Formula & Symmetry & Case & Functional & Result \\
\hline
(100) MgNiP surface & No. 129 & 5.6 Å film & HSE & density of states within about 0.2 eV of the Fermi level 0.330 states/eV per atom \\
(110) zirconium surface & No. 225 & 7.9 Å film & LDA & density of states within about 0.2 eV of the Fermi level 1.608 states/eV per atom \\
(100) MoPd2 surface & No. 63 & 8.2 Å film & vdW-DF3-opt1 & density of states within about 0.2 eV of the Fermi level 1.284 states/eV per atom \\
hematite (diiron trioxide) & - & (11-20)-oriented surface, 7.0 Å film & GGA-PBEsol & density of states within about 0.2 eV of the Fermi level 0.756 states/eV per atom; spin polarisation near the Fermi level -59.90 %; largest spin moment on one atom 2.351 μB \\
(110) MgPd5Al4 surface & No. 123 & 8.6 Å film & r2SCAN+D3(BJ) & density of states within about 0.2 eV of the Fermi level 0.382 states/eV per atom \\
(010) Hf3Zr6N surface & No. 36 & 8.4 Å film & LDA & density of states within about 0.2 eV of the Fermi level 1.210 states/eV per atom \\
Ti2CoNi2Si4 & P3m1 & (11-20) surface, 7.7 Å film & GGA-PBEsol & density of states within about 0.2 eV of the Fermi level 0.624 states/eV per atom \\
(11-20) RuCoNi2 surface & No. 187 & 6.4 Å film & BEEF-vdW & density of states within about 0.2 eV of the Fermi level 1.451 states/eV per atom; spin polarisation near the Fermi level -45.60 %; largest spin moment on one atom 1.891 μB \\